Calculated properties

## Ca2ISb in P3m1, No. 156
PET-OMat-S (machine-learned potential) results
elastic stiffness constant C11: 42.07 GPa
elastic stiffness constant C12: 14.86 GPa
elastic stiffness constant C13: 14.78 GPa
elastic stiffness constant C33: 48.19 GPa
elastic stiffness constant C44: -0.02 GPa

## HgZnTe2 in P-4m2, -4.5% uniaxial strain along [001]
PET-OMat-S (machine-learned potential) results
mean atomic volume: 32.7 Å³/atom

## B27 SiTi, uniaxially strained by +3% along [010]
GGA-PBE results
mean atomic volume: 15.1 Å³/atom

## IMgNZn in R3m, No. 160, at a pressure of 4 GPa
r2SCAN+SOC results
mean atomic volume: 16.2 Å³/atom

## cadmium phosphide Cd3P2 in Pn-3m, No. 224
GGA-PBE results
calculated band gap Eg: 0.00 eV
expt.: Cd3P2 (P42/nmc): band gap 0.5 eV (bulk)

## cubic AlP, -4.5% [110] uniaxial strain, lateral dimensions fixed
GFN1-xTB (tight binding) results
strain energy: 19.05 meV per atom
longitudinal stress in uniaxial tension (+) or compression (−): -6.612 GPa

## tin sulfide SnS2 in Fd-3m, No. 227, uniaxially strained by -0.8% along [111]
PBE0@PBE results
calculated band gap Eg: 2.63 eV
expt.: SnS2 (P-3m1): band gap 2.2 eV (n-type)

## ordered In0.125Ga0.625Sc0.25N in P-42m, No. 111
GFN1-xTB (tight binding) results
elastic stiffness constant C44: 41.27 GPa
νH: 0.318
speed of sound (longitudinal, polycrystalline): 5.109 km s⁻¹
S-wave velocity of the polycrystalline material: 2.637 km s⁻¹
elastic Debye temperature θD: 384.7 K